Task: estimate the DFT-r2SCAN result for V2Pt9Ag (P4/mmm).
Answer: cell parameter a 3.908 Å and cell parameter along the c axis 11.81 Å

Q: What does DFT-r2SCAN give for the point defect Bi_Se in BaYAgSSe2 (Cmcm) (substitution level 1/12)?
A: The cell parameter a is 4.259 Å, the cell length b is 14.11 Å, the cell parameter along the c axis is 10.56 Å, the mean distance between the dopant and its 3 nearest neighbours is 3.046 Å and the ΔV/V (per-atom volumes) is 1.290 %.

Q: What does DFT-r2SCAN give for the point defect C_N in B2NP (P-4m2) (substitution level 1/16)?
A: The cell parameter a is 2.896 Å, the cell parameter along the c axis is 8.220 Å, the mean distance between the dopant and its 4 nearest neighbours is 1.666 Å and the ΔV/V (per-atom volumes) is 0.093 %.

Q: What does DFT-r2SCAN give for LaRh4Ge2 (P42/mnm)?
A: The cell parameter a is 7.793 Å, the cell parameter along the c axis is 3.873 Å, the volumetric mass density is 9.824 g/cm^3, the nearest-neighbor distance averaged over all atoms is 2.593 Å and the minimum atomic pair distance r_min is 2.523 Å.

Q: What does DFT-PBEsol give for the point defect P_B (10-fold site) in Mn5B3 (Fmmm) (substitution level 1/12)?
A: The cell parameter a is 7.537 Å, the cell length b is 7.537 Å, the cell parameter along the c axis is 9.909 Å, the mean distance between the dopant and its 10 nearest neighbours is 2.334 Å and the ΔV/V (per-atom volumes) is 1.895 %.

Q: What does DFT-r2SCAN give for the point defect Si_As (next to 3 Hf and 3 Mn) in MnHfAs2 (P-3m1) (substitution level 1/16)?
A: The cell parameter a is 3.755 Å, the cell parameter along the c axis is 12.39 Å, the mean distance between the dopant and its 6 nearest neighbours is 2.644 Å and the ΔV/V (per-atom volumes) is -0.456 %.

Q: What does r²SCAN+D3(BJ) give for the point defect Si_S (site 3 of 3) in Ta2PdS6 (C2/m) (substitution level 1/18)?
A: The cell parameter a is 11.85 Å, the cell length b is 3.237 Å, the cell parameter along the c axis is 10.10 Å, the mean distance between the dopant and its 3 nearest neighbours is 2.402 Å and the ΔV/V (per-atom volumes) is 0.828 %.

Task: estimate the DFT-PBEsol result for the point defect Ce_Ta in B-ditantalum pentoxide (C2/c) (substitution level 1/12).
Answer: cell parameter a 12.98 Å, cell length b 4.879 Å, cell parameter along the c axis 5.595 Å, mean distance between the dopant and its 6 nearest neighbours 2.222 Å and ΔV/V (per-atom volumes) 2.542 %

Task: estimate the DFT-PBEsol result for Rb2ScAgF6 (R-3).
Answer: cell parameter a 6.249 Å, cell parameter along the c axis 14.96 Å, volumetric mass density 4.312 g/cm^3, nearest-neighbor distance averaged over all atoms 2.223 Å and avg. distance from Rb to its 12 NNs 3.113 Å

Task: estimate the DFT-PBEsol result for TaFe2Pt (I-4m2).
Answer: cell parameter a 3.720 Å, cell parameter along the c axis 7.794 Å, volumetric mass density 15.01 g/cm^3, nearest-neighbor distance averaged over all atoms 2.631 Å and minimum atomic pair distance r_min 2.631 Å

Task: estimate the DFT-PBEsol result for Ni5Cu (P-6m2).
Answer: cell parameter a 2.452 Å, cell parameter along the c axis 12.15 Å, volumetric mass density 9.376 g/cm^3, nearest-neighbor distance averaged over all atoms 2.451 Å and minimum atomic pair distance r_min 2.451 Å

Q: What does DFT-r2SCAN give for Ti4V3C2N5 (P-1)?
A: The cell parameter a is 2.951 Å, the cell length b is 6.693 Å and the cell parameter along the c axis is 7.270 Å.

Q: What does DFT-r2SCAN give for ordered Ga0.5Al1.5NP (P3m1)?
A: The cell parameter a is 3.503 Å, the cell parameter along the c axis is 11.54 Å, the volumetric mass density is 3.259 g/cm^3, the nearest-neighbor distance averaged over all atoms is 2.063 Å and the minimum atomic pair distance r_min is 1.895 Å.

Task: estimate the r²SCAN+D3(BJ) result for the point defect Pd_Ta (site 2 of 2) in 6R-tantalum(IV) selenide (substitution level 1/8).
Answer: cell parameter a 3.454 Å, cell parameter along the c axis 38.28 Å, mean distance between the dopant and its 6 nearest neighbours 2.644 Å and ΔV/V (per-atom volumes) 0.443 %

Task: estimate the DFT-r2SCAN result for Sc4InBiN2 (P-6m2).
Answer: cell parameter a 3.329 Å and cell parameter along the c axis 14.54 Å

Task: estimate the DFT-r2SCAN result for a substitutional vanadium impurity at the Ni site (8-fold site) in Ni5Si3 (P63/mcm) (substitution level 1/20).
Answer: cell parameter a 6.663 Å, cell parameter along the c axis 4.710 Å, mean distance between the dopant and its 8 nearest neighbours 2.400 Å and ΔV/V (per-atom volumes) 1.827 %

Task: estimate the DFT-r2SCAN result for LaPtIn3 (I4mm) (remark: doubtful: the k-mesh, or the interpolation on it, may be too coarse).
Answer: cell parameter a 4.509 Å and cell parameter along the c axis 12.21 Å

Task: estimate the DFT-r2SCAN result for the point defect Pb_Ag (6-fold site) in BaAg2Bi2 (P-1) (substitution level 1/12).
Answer: cell parameter a 4.965 Å, cell length b 4.984 Å, cell parameter along the c axis 12.16 Å, mean distance between the dopant and its 6 nearest neighbours 3.231 Å and ΔV/V (per-atom volumes) 2.220 %

Q: What does DFT-PBEsol give for Gd2ZnO4 (C2/m)?
A: The cell parameter a is 13.41 Å, the cell length b is 3.584 Å and the cell parameter along the c axis is 9.763 Å.

Task: estimate the DFT-PBEsol result for a (100) thin film of YPd2Si2 (slab thickness of about 8 Å).
Answer: cell parameter a 4.094 Å, cell length b 9.916 Å, nearest-neighbor distance averaged over all atoms 2.499 Å and vertical distance between the top and bottom atoms 6.408 Å

Q: What does DFT-PBEsol give for the point defect Sb_Sn in Gd2Au2Sn (P4/mbm) (substitution level 1/6)?
A: The cell parameter a is 7.864 Å, the cell parameter along the c axis is 3.773 Å, the mean distance between the dopant and its 14 nearest neighbours is 3.443 Å and the ΔV/V (per-atom volumes) is 0.199 %.

Q: What does DFT-HSE06 give for the point defect Lu_Ti in ramsdellite titanium(IV) oxide (substitution level 1/8)?
A: The cell parameter a is 9.723 Å, the cell length b is 3.029 Å, the cell parameter along the c axis is 4.957 Å, the mean distance between the dopant and its 6 nearest neighbours is 2.183 Å and the ΔV/V (per-atom volumes) is 7.135 %.

Task: estimate the DFT-r2SCAN result for the point defect Pb_As (8-fold site) in ordered TaAs1.5P0.5 (C2/m) (substitution level 1/18).
Answer: cell parameter a 9.345 Å, cell length b 3.406 Å, cell parameter along the c axis 13.44 Å, mean distance between the dopant and its 8 nearest neighbours 2.951 Å and ΔV/V (per-atom volumes) 1.291 %

Q: What does DFT-r2SCAN give for PdWP2 (P63/mmc)?
A: The cell parameter a is 3.417 Å and the cell parameter along the c axis is 11.96 Å.

Q: What does DFT-r2SCAN give for the point defect Ag_Cu in BaYCuNiO5 (P4mm) (substitution level 1/4)?
A: The cell parameter a is 3.868 Å, the cell parameter along the c axis is 7.527 Å, the mean distance between the dopant and its 5 nearest neighbours is 2.107 Å and the ΔV/V (per-atom volumes) is 3.033 %.

Q: What does r²SCAN+D3(BJ) give for the point defect Bi_Te in ordered In0.25Ga0.75Te0.25Se0.75 (P3m1) (substitution level 1/4)?
A: The cell parameter a is 3.879 Å, the cell parameter along the c axis is 16.82 Å, the mean distance between the dopant and its 3 nearest neighbours is 2.728 Å and the ΔV/V (per-atom volumes) is -0.102 %.

Q: What does DFT-r2SCAN give for the point defect Cl_Se in Cu2HgSnS2Se2 (Fmm2) (12.5% Cl doping)?
A: The cell parameter a is 8.038 Å, the cell length b is 8.056 Å, the cell parameter along the c axis is 11.39 Å, the mean distance between the dopant and its 4 nearest neighbours is 2.686 Å and the ΔV/V (per-atom volumes) is 0.324 %.

Task: estimate the DFT-r2SCAN result for Al substituting for Zn in CdHgZn2S4 (P-42m) (1 in 8).
Answer: cell parameter a 5.598 Å, cell parameter along the c axis 5.801 Å, mean distance between the dopant and its 4 nearest neighbours 2.285 Å and ΔV/V (per-atom volumes) 1.201 %

Task: estimate the DFT-PBEsol result for the point defect Ga_Cd in CsGdCdSe3 (Cmcm) (substitution level 1/6).
Answer: cell parameter a 4.254 Å, cell length b 15.87 Å, cell parameter along the c axis 11.07 Å, mean distance between the dopant and its 4 nearest neighbours 2.432 Å and ΔV/V (per-atom volumes) 0.494 %

Task: estimate the DFT-r2SCAN result for Pd7Ni (Fm-3m).
Answer: cell parameter a 7.744 Å

Task: estimate the DFT-r2SCAN result for the point defect W_Ag in delafossite silver indium oxide (substitution level 1/7).
Answer: cell parameter a 3.301 Å, cell parameter along the c axis 19.10 Å, mean distance between the dopant and its 2 nearest neighbours 1.872 Å and ΔV/V (per-atom volumes) 1.845 %

Q: What does DFT-r2SCAN give for Ga substituting for In (4-fold site) in CaMnIn4S8 (R3m) (1 in 8) (remark: not the ground state)?
A: The cell parameter a is 7.755 Å, the cell parameter along the c axis is 18.70 Å, the mean distance between the dopant and its 4 nearest neighbours is 2.401 Å and the ΔV/V (per-atom volumes) is -1.708 %.